First-principles data

## HfSn$_4$S$_3$Se$_7$ in P3m1, trigonal, neutral missing Se atom (site 7 of 7), 45-atom cell, from the pure elements
optB88-vdW results
remark: doubtful: it includes the strain energy of another functional's geometry
ΔE$_f$: 0.95 eV

## ordered Cd$_{0.75}$Hg$_{0.25}$Se in Pm, monoclinic, neutral missing Hg atom, 32-atom cell, from the pure elements
HSE results
remark: doubtful: it includes the strain energy of another functional's geometry
ΔE$_f$: 3.43 eV

## Pb$_2$Sn$_2$S$_3$Te in P-1, triclinic, neutral S-on-Pb antisite defect, 32-atom cell, from the pure elements
r²SCAN results
ΔE$_f$: 1.74 eV

## In2Ga3AlAs6 in Pmm2, neutral In-on-Ga antisite (site 2 of 2), 48-atom cell, from the pure elements
r²SCAN results
ΔE$_f$: 0.19 eV